Task: estimate the ωB97M-V/C-PCM//B3LYP-D4 result for Si–O bond cleavage in Si(OH)3-OSi(OH)3 (a cluster model of SiO2) by H3PO4 together with H3O⁺ in aqueous solution (3 further explicit waters, etchant at 1 mol/L, its parts already together, associative path) (remark: this method missed its lab check).
Answer: free energy of the pre-reaction complex with respect to the isolated reactants at 25 °C 28.3 kJ mol⁻¹, relative Gibbs energy of TS1 (Si-O bond forming and H transfer, 25 °C, separated reactants taken as zero) 65.2 kJ mol⁻¹, Gibbs free energy of the intermediate (adduct) relative to the separated reactants at 25 °C 26.2 kJ mol⁻¹, free energy at 25 °C of the transition state TS2 for Si–O cleavage with 2-fold H transfer relative to the reactants at infinite separation 61.7 kJ mol⁻¹ and ΔG of the product complex vs. separated reactants (25 °C) 28.6 kJ mol⁻¹

Task: estimate the DFT (r2SCAN) result for interstitial Ni in NiAl in Pm-3m (remark: this method missed its lab check on diffusion in compounds).
Answer: migration energy barrier 0.24 eV and E_a of diffusion including the defect formation energy, stoichiometric compound at 300 °C 4.28 eV

Task: estimate the r²SCAN+rVV10 result for a free-standing (001) slab of monoclinic (P21/c) Hf0.5Zr0.5O2 with 8 cation layers (Hf and Zr in alternate planes, with 2 H2O taken up on each face per 27 Å² cell) (remark: this method missed its lab check).
Answer: E_surf (mean of both faces, relative to the crystal and free H2O at 0 K) -0.05 J/m2 and ΔE per adsorbed H2O with respect to the clean film (negative when adsorption is favored) -1.641 eV

Q: What does HSE06 on r²SCAN geometries give for an O atom (bonded to 2 Ga and 1 Zn; 2.19 Å from the defect) at an O vacancy holding one H (charge -1; as H on metal; the missing O was bonded to 2 Ga and 2 Zn; nearest metals Ga at 1.1 Å, Ga at 1.7 Å, Zn at 2.5 Å, Ga at 3.2 Å and Zn at 3.4 Å) in amorphous gallium zinc oxide with an atomic Ga:Zn ratio of 2:1 (remark: such values missed their lab check; a learned potential made the glass; metals trap two of the electrons, and in HSE06 such forms are almost never as stable as charge +1; includes a lasting rearrangement of the glass)?
A: The ¹⁷O quadrupolar coupling constant C_Q is 5.14 MHz.

Task: estimate the hybrid DFT (HSE06) result for interstitial O near the interface of SiO2 on Si(001) under 1.5% biaxial compression (0.1 Å into the Si from interface 1, bonded to 2 Si at charge 0, bonded to 2 Si at charge -2) (remark: one site in one model; one charge is only metastable; this method missed its lab check).
Answer: thermodynamic transition level ε(0/-2) relative to the Si valence band maximum 2.28 eV, thermodynamic transition level (0/-2), energy below the conduction band minimum of Si -1.34 eV, (0/-2) charge transition level above the VBM of amorphous SiO2 5.83 eV and CTL (0/-2) depth below the a-SiO2 CBM 1.64 eV

Task: estimate the r²SCAN+rVV10//rev-vdW-DF2 result for the reaction Rh(Me-amd)* → Rh(CH3NC(CH2)NCH3)* + H* on Si-terminated MnP-type RhSi(011) (axes b < a < c) (Me-amd: N,N'-dimethylacetamidinate) (remark: the same calculation in rev-vdW-DF2 missed its lab check).
Answer: energy barrier for the surface reaction from the adsorbed initial state 1.42 eV

Q: What does RPBE//rev-vdW-DF2 give for the reaction Rh(acac)(cod)* → Rh(cod)* + acac* on Rh(111) precovered with 5.7 NH per nm² (1.57 nm² cell, acac: acetylacetonate, cod: 1,5-cyclooctadiene) (remark: it binds differently on the clean surface; the clean surface's value is doubtful)?
A: The ΔE_a,app (covered − clean), with gas-phase reference states is 2.68 eV.

Q: What does r²SCAN-D4//ωB97X-D3(BJ) give for gaseous RhF3⁻ (doublet, anion of: rhodium trifluoride) (remark: a ground state's spin is unsure)?
A: The ΔE_elec (quartet − doublet) is 0.04 eV.

Q: What does r²SCAN ΔSCF give for an In atom (neighbours O at 2.12, 2.19, 2.19, 2.21 and 2.28 Å; H at 1.79 Å; nearest metal Ga at 2.96 Å; 1.79 Å from the defect) at interstitial H (charge -1; as H on metal; nearest metals In at 1.8 Å, In at 1.8 Å, Ga at 2.7 Å, Ga at 3.1 Å and In at 3.2 Å) in amorphous InGaZnO4 (remark: not checked against measurements; a learned potential made the glass; usually not the lowest form at this charge; without the cell's charged background, about 0.2 eV higher per unit of positive charge)?
A: The In 3d binding energy relative to the average for indium in the defect-free film is -0.33 eV.

Q: What does ωB97X-D3(BJ) give for gaseous VO2F⁺ (doublet, cation of: fluorodioxovanadium)?
A: The maximum Hirshfeld spin population ρ_s(O) is 0.92 and the net Hirshfeld spin population at the F site is -0.01.

Q: What does r²SCAN-D4//PBE0-D3(BJ) give for the gas-phase reaction TaCl4(StBu) → TaCl4 + StBu (remark: not checked against measurements)?
A: The bond dissociation energy at 298 K (as an enthalpy) is 264.5 kJ mol⁻¹.

Q: What does r²SCAN+rVV10 on rescaled rev-vdW-DF2 geometries give for B substituting for one Si atom at a depth of 0.6 Å in Co/Si-terminated CoSi(100) (remark: the same calculation in rev-vdW-DF2 missed its lab check on pure metals; the slab may have a lower magnetic state)?
A: The segregation energy E_seg with respect to the same type of site at a depth of 4.4 Å (negative if this site is favoured) is 0.15 eV.

Task: estimate the transition-state theory on rev-vdW-DF2//r²SCAN+rVV10 (no better than guessing on published processes) result for the initial uptake of Mo(CO)6 after the inhibitor HCOOH (100 Pa; a layer with a one-molecule gap in each cell wherever it stays) on clean (110) surface of molybdenum in comparison with amorphous SiO2 bearing 4.1 OH per square nanometer (precursor at 10 Pa) (remark: this method missed its lab check on sticking probabilities; first steps on ideal surfaces, not a film's selectivity; one patch of a glass that a learned potential made; the slab has a lower form; this approach missed its lab check on selectivity; uptake on SiO2 is rough).
Answer: log10 of the uptake rate ratio of Mo(110) to SiO2 at 150 °C -3.8

Task: estimate the ωB97M-V with measured sublimation enthalpies and rev-vdW-DF2's formation energy of the solid result for the reaction Ta((CH3)3CN)(N(CH3)2)3(g) + 2 SiH3CH3(g) → TaSi2(s) + CH3C(CH2)CH3(g) + 1/3 CH3CHCH2(g) + 3 CH3NCH2(g) + HCN(g) + 13/2 H2(g) (remark: this method missed its lab check).
Answer: ΔH_rxn(298 K) 5.74 eV

Task: estimate the LAK ΔSCF on r²SCAN geometries result for an added O atom (bonded to 5 Ti at 2.05 to 2.24 Å; 2.4 Å into the electrode from the electrode's outer plane) at interstitial O (2.4 Å into the electrode from the electrode's outer plane) in a stack of monoclinic ZrO2(010) between TiN(001) electrodes with 5.5 more O per nm² (remark: atoms' shifts narrowly missed their lab check; one small model of the interface; includes a wider rearrangement of the stack; atoms move off their sites; the shift's zero is unsure by a few tenths of an eV; includes this model's interface dipole).
Answer: BE(O 1s) − mean BE(O 1s in defect-free monoclinic ZrO2(010), 3–5.5 Å from the metal) 0.24 eV

Q: What does ωB97M-V//ωB97X-D3(BJ) give for the gas-phase dissociation Rh(C5Me5)⁻ → Rh⁻ + C5Me5 (remark: not checked against measurements; an atom's spin-orbit lowering may be too small)?
A: The E_diss at 0 K is 2.54 eV.

Q: What does rev-vdW-DF2 on r²SCAN+rVV10 geometries give for one Mo atom on free-standing pristine monolayer 1H-MoS2, at 6% biaxial tension (remark: not checked against measurements; may not be converged; assumes that the spin changes freely)?
A: The out-of-plane migration barrier through the layer, starting at the deepest site is 2.11 eV.

Q: What does LAK with a full core hole on r²SCAN geometries give for an O atom (neighbours Zn at 1.99 Å (which has 5 O), In at 2.16 Å (5 O), In at 2.18 Å (6 O), In at 2.28 Å (5 O)) in amorphous In-Ga-Zn-O (In:Ga:Zn = 5:1:3) (defect-free, quenched sample 3, 1 eV broadening, energy scale calibrated to ZnO's measured peak) (remark: not checked against measurements; a learned potential made the glass)?
A: The X-ray absorption cross-section σ at O K-edge peak 1 of 3 is 0.94 Mb, the O K-edge XAS peak cross-section (peak 2 of 3) is 0.70 Mb and the O K-edge XANES intensity at the top of peak 3 of 3 (as a cross section) is 0.73 Mb.

Task: estimate the CCSD(T)//ωB97X-D3(BJ) result for the gas-phase dissociative ionization e⁻ + Si(iPr)F2 → SiF2 + iPr⁺ + 2 e⁻ (remark: not checked against measurements).
Answer: thermochemical threshold at 0 K 8.88 eV

Task: estimate the ωB97X-D3(BJ) result for gaseous CoBr⁻ (quartet, anion of: cobalt monobromide) (remark: a ground state's spin is unsure).
Answer: internuclear separation R(Co–Br) 2.393 Å

Q: What does DFT (r2SCAN) give for a Mo interstitial defect in silicon (Si) (in its lowest form at each charge)?
A: The relaxation volume of the defect with charge 0 is 2.9 Å³, the slope of the defect formation energy versus biaxial strain in the (001) plane (tensile positive) for charge state 0 is -22 meV/% and the slope of defect formation energy vs. axial tensile strain, uniaxial stress in the [110] direction, q = 0 is -10 meV/%.

Q: What does ωB97M-V//ωB97X-D3(BJ) give for the reaction W(CO)4(NH3)⁺(g) → W(CO)4⁺(g) + NH3(g) (remark: not checked against measurements; far from the other functionals)?
A: The E_diss at 0 K is 2.28 eV.

Task: estimate the r²SCAN + T-matrix and Boltzmann transport result for an As atom occupying a Zn lattice site in zinc oxide (ZnO) (charge +3, no free-carrier scattering, averaged over directions) (remark: this method missed its lab check on dopants that give free carriers; the defect's scattering is probably a little low).
Answer: threshold defect concentration (10% decrease in lattice thermal conductivity κ_lat, 300 K) 8e+18 per cm³ and threshold defect concentration (50% decrease in lattice thermal conductivity κ_lat, 300 K) 1.3e+20 per cm³

Task: estimate the LAK result for interstitial hydrogen in an amorphous HfO2 stack between TiN(111) electrodes, enriched by 5.2 O per nm² (8.9 Å from the electrode's outer plane at interface 1, in the amorphous HfO2, 8.6×10¹³ per cm²) (remark: one site in one model; the defect moves or rebonds away from this site; includes a wider rearrangement of the stack; only one void was searched; not checked against measurements).
Answer: E_f(E_F,electrode) relative to molecular H2 -2.46 eV

Task: estimate the a collision-limit estimate on CCSD(T)//PBE0-D3(BJ) result for the gas-phase reaction FeCl → Fe + Cl (remark: not checked against measurements; a ground state's spin is unsure; a large T1 diagnostic).
Answer: log10 of an upper bound on the high-pressure rate constant in s⁻¹ at 200 °C -17.0, log10 of an upper bound on the high-pressure rate constant in s⁻¹ at 300 °C -11.5 and log10 of an upper bound on the high-pressure rate constant in s⁻¹ at 400 °C -7.5

Q: What does PW6B95-D3(BJ)//ωB97X-D3(BJ) give for the gas-phase ligand-exchange reaction SiBr4 + AlH3 → SiHBr3 + AlH2Br (remark: not checked against measurements)?
A: The TS enthalpy at 298 K relative to separated reactants (singlet pathway, step 1 of 2) is -7.4 kJ mol⁻¹.

Q: What does r²SCAN+rVV10 with HSE06 band edges give for a C interstitial defect in wurtzite cadmium sulphide (remark: a lower state may be missing)?
A: The (+/0) level relative to the valence band maximum is 1.41 eV and the (+/0) level's depth below the conduction band minimum is 0.82 eV.

Q: What does r²SCAN+rVV10 give for HF adsorbed on β-Si3N4(0001) with 6.0 F and 6.0 NH per nm² (coverage 0.67 per nm², intact)?
A: The shortest H···acceptor distance in an F-H···F hydrogen bond from the adsorbate is 1.66 Å and the largest adsorption-induced change in F-H bond length is 0.016 Å.

Task: estimate the r²SCAN+rVV10 result for polar orthorhombic (Pca21) ZrO2 with Gd on 6.25% of the cation sites and compensating vacancies on 1.56% of the O sites ((111) film at +2% biaxial strain, one quasi-random Zr30Gd2O63 cell, lowest unconstrained path found for polarization reversal in 32 formula units) (remark: 4f levels left out).
Answer: volume per cation site (TS) 34.94 Å³ and theoretical bandgap energy (at the transition state) 4.22 eV

Task: estimate the HSE06 on r²SCAN geometries result for amorphous SiO2 (densified) containing one interstitial Cu atom (charge +1, Fermi level at mid-gap, mean over cells' lowest sites) (remark: not checked against measurements; the glass is a bond-switching model).
Answer: E_sol (ref. free Cu atom) -1.67 eV

Q: What does HSE06 on r²SCAN+rVV10 geometries give for P21/c-phase HfO2 with 6.25% of cation sites Al, 6.25% of cation sites Sc and 3.12% of O sites vacant to compensate charge (stress-free, one quasi-random Hf28Al2Sc2O62 cell) (remark: not checked against measurements)?
A: The theoretical bandgap energy (counting any defect levels) is 5.30 eV.

Task: estimate the LAK on r²SCAN geometries result for an O atom (bonded to 1 Ga and 3 Zn; 3.81 Å from the defect) at an O vacancy (charge +2; the missing O was bonded to 1 Ga and 3 Zn; nearest metals Zn at 2.1 Å, Ga at 2.3 Å, Zn at 2.5 Å, Zn at 2.6 Å and Zn at 3.1 Å) in amorphous In-Ga-Zn-O (In:Ga:Zn = 1:3:6) (remark: such values missed their lab check; a learned potential made the glass; includes a lasting rearrangement of the glass).
Answer: ¹⁷O quadrupolar coupling constant C_Q 2.41 MHz